Computed values

unpassivated Si(111) surface in the 2×2 adatom–rest-atom structure, Cl atom (in Cl3Si; bonded to Si; one of 3 alike) of reacted SiCl4 (split into Cl3Si (on Si) and Cl (on Si)), adsorbed at a surface density of 0.65 × 10¹⁴ per cm² by PBEsol ΔSCF on r2SCAN+rVV10 geometries (remark: its lab check passed, but had no case like this; the real surface's full reconstruction is left out; other products may be lower) -> binding energy Eb of the chlorine 2p3/2 level with respect to the vacuum level of the surface without adsorbates (calibrated to one measured line) 204.57 eV
(-111)-oriented monoclinic ZrO2 after surface hydroxylation (4.5 × 10¹⁴ OH/cm² in bridging sites), Cl atom (in ClH2Si; bonded to Si, and to Zr of the surface) of the adsorbed product of the step O-H* + SiH2Cl2 → O-SiH2Cl* + HCl, adsorbed at a surface density of 0.75 × 10¹⁴ per cm² by HSE06 ΔSCF on r2SCAN+rVV10 geometries (remark: its lab check passed, but had no case like this; the product may have lower forms) -> binding energy Eb of the chlorine 2p3/2 level with respect to the vacuum level of the surface without adsorbates (calibrated to one measured line) 203.36 eV
aminated monoclinic HfO2(001), with 3.8 bridging NH2 and 3.8 bridging OH per nm², Cl atom (in ClMoO2; bonded to Mo) of the adsorbed product of the step N-H* + MoO2Cl2 → N-MoO2Cl* + HCl, coverage 0.95 per nm² by r2SCAN ΔSCF on r2SCAN+rVV10 geometries (remark: its lab check passed, but had no case like this; the surface is metastable, as it has a lower form; the product may have lower forms) -> binding energy Eb of the chlorine 2p3/2 level with respect to the vacuum level of the surface without adsorbates (calibrated to one measured line) 203.18 eV
Ir(111), with a quarter layer of O in fcc hollows (2×2), Cl atom (bonded to Sn, and to Ir of the surface; one of 2 alike) of intact adsorbed SnCl4, coverage 0.98 per nm² by RPBE ΔSCF on r2SCAN+rVV10 geometries (remark: its lab check passed, but had no case like this; at best metastable, as a reacted form is lower) -> BE(Cl 2p3/2) relative to the Fermi edge with single-line experimental calibration 197.75 eV
pristine Ru(0001), Cl atom (bonded to 3 Ru of the surface; one of 2 alike) of reacted WCl6 (split into Cl4W (on Ru) and 2 × Cl (on Ru)), adsorbed at a surface density of 0.99 × 10¹⁴ per cm² by RPBE ΔSCF on r2SCAN+rVV10 geometries (remark: its lab check passed, but had no case like this; other products may be lower) -> BE(Cl 2p3/2) relative to the Fermi edge with single-line experimental calibration 198.88 eV